Computed values

| crystal | space group | system | method | remark | formation energy [eV] |
|---|---|---|---|---|---|
| WMo2Si6 | C222 | neutral W-on-Mo antisite, 36-atom cell, from the pure elements | PBEsol | - | 0.59 |
| HfSnO4 | P-421m | neutral Sn vacancy, 48-atom cell, from the pure elements | MACE-MPA-0 (machine-learned potential) | - | 10.42 |
| Ba₃HfNb₂O₉ | P4/mmm | neutral point defect v(Ba) (site 2 of 2), 30-atom cell, chemical potentials of the pure elements | r2SCAN | - | 3.37 |
| KH2PO3S | Cm | neutral H vacancy, 32-atom cell, from the pure elements | MACE-MPA-0+D3(BJ) (machine-learned potential) | - | 1.57 |
| NbZrCN | P4/mmm | neutral point defect v(N), 32-atom cell, chemical potentials of the pure elements | MACE-MPA-0 (machine-learned potential) | - | 2.76 |
| In₂Ga₂As₃Sb | Pm | neutral point defect As(Ga) (next to 4 As), 32-atom cell, chemical potentials of the pure elements | PET-OMat-S (machine-learned potential) | - | 1.45 |
| spinel MgIn₂O₄ | - | neutral point defect Hᵢ, 28-atom cell, chemical potentials of the pure elements | PBE+D3(BJ) | doubtful: it includes the strain energy of another functional's geometry | 1.32 |
| Cu₆PtGa | P4/mmm | neutral point defect v(Cu) (next to 8 Cu and 4 Ga), 32-atom cell, chemical potentials of the pure elements | PBE | - | 0.60 |
| Mg₃MnTe₄ | P-4m2 | neutral point defect v(Te) (next to 4 Mg), 32-atom cell, chemical potentials of the pure elements | LDA | doubtful: it includes the strain energy of another functional's geometry | 3.90 |
| SrSnMoO6 | P312 | neutral Sn interstitial, 27-atom cell, from the pure elements | PBEsol | - | 1.46 |
| Ge₂SiN₄ | Cc | neutral point defect v(Si), 28-atom cell, chemical potentials of the pure elements | r²SCAN+D3(BJ) | doubtful: it includes the strain energy of another functional's geometry | 10.34 |
| MoMn₂Si | Fm-3m | neutral point defect v(Si), 32-atom cell, chemical potentials of the pure elements | PET-OMat-S (machine-learned potential) | - | 3.89 |
| cubic CsI | - | neutral point defect Iᵢ, 32-site supercell, μ_Cs at the Cs-rich limit | PET-OMat-S (machine-learned potential) | - | 4.10 |
| YSi₂TaO₈ | I-4m2 | neutral point defect v(O) (site 1 of 2), 36-atom cell, chemical potentials of the pure elements | SevenNet-l3i5 (machine-learned potential) | - | 5.29 |
| NbMo₂SnS₈ | P-6m2 | neutral point defect S(Mo), 36-atom cell, chemical potentials of the pure elements | PBE+D3(BJ) | - | 5.51 |
| Hf₂TiCN₂ | P3m1 | neutral point defect v(Ti), 24-atom cell, chemical potentials of the pure elements | PET-MAD-S 1.6 (machine-learned potential) | - | 5.13 |
| high-pressure rhombohedral KO₃Cl | - | neutral point defect v(O), 45-atom cell, chemical potentials of the pure elements | r²SCAN+D3(BJ) | doubtful: it includes the strain energy of another functional's geometry | 1.19 |
| WTi3C4 | R-3m | neutral W-on-Ti antisite (site 2 of 2), 32-atom cell, from the pure elements | PET-OMat-S (machine-learned potential) | - | 1.31 |
| 1T-PtTe₂ | - | neutral point defect Ptᵢ, 27-site supercell, μ_Te at the Te-rich limit | PET-OMat-S (machine-learned potential) | - | 2.29 |
| NbCo2 | Fd-3m | neutral Nb vacancy, 24-atom cell, Co-rich | SevenNet-0 (machine-learned potential) | - | 1.66 |
| NiAl | R-3m | neutral Al vacancy, under +1.6% of biaxial strain in the (0001) plane ({111} on the underlying cubic axes), 32-atom cell, Al-rich | MACE-MPA-0 (machine-learned potential) | - | 1.83 |
| W₅Ge₃ | P6₃/mcm | neutral point defect W(Ge), 32-site supercell, μ_Ge at the Ge-rich limit | r2SCAN | - | -0.37 |
| MgPb2S2Se | C2/m | neutral Mg vacancy, 30-atom cell, from the pure elements | PBE | - | 3.44 |
| InAlN₂ | Pmc2₁ | neutral point defect v(In), 32-atom cell, chemical potentials of the pure elements | PBE | - | 5.56 |
| Mo5As4 | I4/m | neutral Mo vacancy (12-fold site), 27-atom cell, Mo-rich | SCAN | doubtful: it includes the strain energy of another functional's geometry | 2.46 |
| Cu₂HgSnS₄ | I-42m | neutral point defect v(Sn), 32-atom cell, chemical potentials of the pure elements | PBE | - | 3.26 |
| Li₂PdAl | F-43m | neutral point defect v(Al), 64-atom cell, chemical potentials of the pure elements | PBEsol | doubtful | 1.23 |
| MoW₂S₆ | - | neutral point defect v(Mo) in a sheet, 36-atom cell, chemical potentials of the pure elements | PBE+rVV10L | doubtful: it includes the strain energy of another functional's geometry | 6.85 |
| Cd2SSe | P3m1 | neutral Se-on-S antisite (site 1 of 2), 32-atom cell, from the pure elements | SevenNet-l3i5 (machine-learned potential) | - | 0.03 |
| HfNCl | R-3m | neutral point defect v(Cl), 24-atom cell, chemical potentials of the pure elements | PBE+D3(BJ) | - | 4.07 |
| MgZn₃O₄ | P-43m | neutral point defect v(Zn), 32-atom cell, chemical potentials of the pure elements | PBE | - | 5.53 |
| TaNbVN3 | Amm2 | neutral V vacancy, 30-atom cell, from the pure elements | PBE | - | 3.90 |